First-principles data

orthorhombic SrGeSb (Cmcm, No. 63) was studied in r2SCAN, where its ΔHf equals -0.60 eV atom⁻¹.
LuAuO2 (P63/mmc) was studied in r2SCAN, where its ΔHf equals -2.42 eV atom⁻¹.
Within r2SCAN+rVV10, Zr2P3S (P4/nmm) is found to have a ΔHf of -1.27 eV atom⁻¹.
trigonal LiBa4Au2 (P3m1, No. 156) was studied in r2SCAN, where its ΔHf equals -0.48 eV atom⁻¹.
rhombohedral K3Na3H2Te2 (R-3m, No. 166) was studied in r2SCAN, where its ΔHf equals -0.81 eV atom⁻¹.
orthorhombic Hf3O4F4 (Cmmm, No. 65) was studied in HSE06, where its ΔHf equals -3.77 eV atom⁻¹.
monoclinic Li3GeS2Cl (P21/m, No. 11) was studied in r2SCAN, where its ΔHf equals -1.31 eV atom⁻¹.
orthorhombic Li4RuRhSi3 (Imm2, No. 44) was studied in r2SCAN, where its ΔHf equals -0.28 eV atom⁻¹.
tetragonal Sc2PtAu (P4/mmm, No. 123) was studied in PBEsol, where its ΔHf equals -1.02 eV atom⁻¹.
Within r2SCAN+rVV10, cubic CsAg3TiS4 (P-43m, No. 215) is found to have a ΔHf of -0.83 eV atom⁻¹.
tetragonal KSn2BrF4 (P4/mmm, No. 123) was studied in r2SCAN, where its ΔHf equals -2.29 eV atom⁻¹.
Within r2SCAN, orthorhombic Li6Mg2Si3 (Immm, No. 71) is found to have a ΔHf of -0.21 eV atom⁻¹.
orthorhombic KSnAsTe (Pca21, No. 29) was studied in r2SCAN, where its ΔHf equals -0.58 eV atom⁻¹.
tetragonal Sc2HgH2 (I4/mmm, No. 139) was studied in r2SCAN, where its ΔHf equals -0.69 eV atom⁻¹.
triclinic GeBr5Cl (P1, No. 1) was studied in rev-vdW-DF2, where its ΔHf equals -0.42 eV atom⁻¹.
Within r2SCAN, trigonal CaMnCdP2 (P3m1, No. 156) is found to have a ΔHf of -0.82 eV atom⁻¹.